{"compound": "MnBi2Te4", "space_group": "R-3m", "system": "neutral Te vacancy (next to 3 Bi), 28-atom cell, from the pure elements", "method": "SevenNet-l3i5 (machine-learned potential)", "remark": "doubtful: it includes the strain energy of another functional's geometry", "E_form [eV]": 0.94}
{"compound": "trigonal Te", "space_group": "P3221, #154", "system": "neutral point defect V(Te), referenced to the elemental phases, 27 atoms per supercell, biaxial ε∥ = +1% in (0001)", "method": "r²SCAN+rVV10", "remark": "doubtful: it includes the strain energy of another functional's geometry", "E_form [eV]": 1.03, "measured": "Te (P3121): vacancy formation energy = 0.8 eV (single crystal, approximate, from quenched-in acceptor concentration attributed to vacancies, quenching)"}
{"compound": "BeSe", "space_group": "P63mc, #186", "system": "neutral point defect V(Be), 36-atom supercell at -3% equibiaxial strain parallel to (0001), Se-rich growth conditions", "method": "MACE-MPA-0+D3(BJ) (machine-learned potential)", "E_form [eV]": 1.63}
{"compound": "vacancy-ordered double perovskite Rb2SnBr6", "space_group": "Fm-3m", "system": "neutral Br interstitial, 36-atom cell, from the pure elements", "method": "GGA-PBE", "remark": "doubtful: the cell's symmetry or starting geometry may have kept it from a lower structure", "E_form [eV]": 1.80}
{"compound": "TiSnS2Te2", "space_group": "P3m1", "system": "neutral Ti vacancy, 24-atom cell, from the pure elements", "method": "PET-OMat-S (machine-learned potential)", "remark": "doubtful: it includes the strain energy of another functional's geometry", "E_form [eV]": 3.59}
{"compound": "Ge7Si", "space_group": "P3m1", "system": "neutral Ge vacancy (site 1 of 7), 32-atom cell, Si-rich", "method": "TPSS", "remark": "doubtful: it includes the strain energy of another functional's geometry", "E_form [eV]": 2.29}
{"compound": "MgZn3O4", "space_group": "R3m, #160", "system": "neutral point defect Zn(i), 32 atoms per supercell, pure elements as reference", "method": "GGA-PBEsol", "remark": "doubtful: it includes the strain energy of another functional's geometry", "E_form [eV]": 3.12}
{"compound": "MgZnO2", "space_group": "R-3m, #166", "system": "neutral point defect H(i), 28 atoms per supercell, pure elements as reference", "method": "PW91", "E_form [eV]": 2.70}
{"compound": "Sc4In3N7", "space_group": "Cm", "system": "neutral Sc-on-In antisite (site 3 of 3), 42-atom cell, from the pure elements", "method": "GGA-PBEsol", "E_form [eV]": -4.23}
{"compound": "zinc-blende SiSn", "system": "neutral point defect Li(i), 32-site supercell, μ_Si at the Si-rich limit", "method": "GGA-PBE", "remark": "doubtful: it includes the strain energy of another functional's geometry", "E_form [eV]": 0.24}
{"compound": "TaMo", "space_group": "Cmmm, #65", "system": "neutral point defect V(Ta), 32-site supercell, μ_Ta at the Ta-rich limit", "method": "SevenNet-0 (machine-learned potential)", "E_form [eV]": 2.47}
{"compound": "Ga2TeSe", "system": "neutral Ga vacancy (next to 1 Ga and 3 Se) in a sheet, 36-atom cell, from the pure elements", "method": "GGA-PBEsol", "remark": "doubtful", "E_form [eV]": 1.93}
{"compound": "GeSb2Te4", "system": "neutral point defect V(Ge) in a sheet, 28 atoms per supercell, pure elements as reference", "method": "GGA-PBEsol", "E_form [eV]": 1.46}
{"compound": "Li2MgMn3O8", "space_group": "R-3m", "system": "neutral O vacancy (next to 1 Li and 3 Mn), 28-atom cell, from the pure elements", "method": "r²SCAN", "remark": "doubtful: it includes the strain energy of another functional's geometry", "E_form [eV]": 4.26}
{"compound": "SC16 GaAs", "space_group": "Pa-3, #205", "system": "neutral point defect Ga(As), 32-site supercell, μ_Ga at the Ga-rich limit", "method": "PET-MAD-S 1.6 (machine-learned potential)", "E_form [eV]": 0.84}
{"compound": "WMoS2Te2", "space_group": "P3m1, #156", "system": "neutral point defect V(Mo), 24 atoms per supercell, pure elements as reference", "method": "SevenNet-0+D3(BJ) (machine-learned potential)", "E_form [eV]": 2.93}